DFT results

We ran r2SCAN meta-GGA on wurtzite aluminum arsenide (No. 186) and found that its energy of formation is -0.63 eV per atom. When AlAs (F-43m) is measured, the formation enthalpy is -27 kcal/mol, or -0.585 eV/atom.